First-principles data

Calculations on rhombohedral Al2AsSb (space group R3m) ((0001) biaxial strain, ε = +0.75%) with DFT (r2SCAN) yield a volume per atom of 26.4 Å³/atom. Calculations on Li2TaNbSe6 (space group R3) with DFT (PBE) yield a volume per atom of 22.3 Å³/atom.